[DD-PBE0 on HSE06 geometries] diamond cubic Si [Fd-3m], Au on Si's site, charge 0, spin 1/2, about C1 symmetry, nucleus: Si with 3 Si at 2.33 to 2.38 Å and 1 Au at 2.44 Å, 3.97 Å from the atom with the most spin (remark: not the lowest state that a search found; the ground state is unsure; the isotropic part lacks core polarization): isotropic hyperfine interaction with the ²⁹Si nucleus = -59.3 MHz, ²⁹Si anisotropic hyperfine parameter b (with A∥ = a + 2b) = -18.2 MHz
[PBEsol on HSE06 geometries] beta-Si3N4 [P63/m], B on Si's site next to C on N's site, charge -1, spin 1/2, on the N site with 3 Si at a mean 1.73 Å, about Cs symmetry, nucleus: Si with 3 N at 1.74 to 1.76 Å and 1 C at 1.82 Å, 1.82 Å from the atom with the most spin, mean of 2 alike (remark: the isotropic part lacks core polarization): isotropic hyperfine interaction with the ²⁹Si nucleus = 35.0 MHz, ²⁹Si anisotropic hyperfine parameter b (with A∥ = a + 2b) = -2.13 MHz
[HSE06 hybrid DFT] 4H-SiC [P63mc], Mg on Si's site next to a vacancy of C, 4H polytype, charge +1, spin 1/2, on the hexagonal site of Si and the quasi-cubic site of C, about C1 symmetry, nucleus: Si with 4 C at 1.86 to 1.89 Å, 1.86 Å from the atom with the most spin (remark: the isotropic part lacks core polarization): isotropic hyperfine interaction with the ²⁹Si nucleus = 26.6 MHz, ²⁹Si anisotropic hyperfine parameter b (with A∥ = a + 2b) = -0.35 MHz
[r²SCAN on HSE06 geometries] alpha-quartz silicon dioxide [#154], F_i–Al_Si complex, charge -1, spin 1/2, about C1 symmetry, nucleus: Si with 4 O at 1.63 to 1.70 Å and 1 F at 1.75 Å, 1.7 Å from the atom with the most spin (remark: the isotropic part lacks core polarization): isotropic hyperfine interaction with the ²⁹Si nucleus = 26.4 MHz, ²⁹Si anisotropic hyperfine parameter b (with A∥ = a + 2b) = -1.08 MHz